Computed values

compound & space group & method & energy of formation [eV per atom] \\
\hline
Ta2WCo5 & Pmmm & SevenNet-0 (machine-learned potential) & -0.2 \\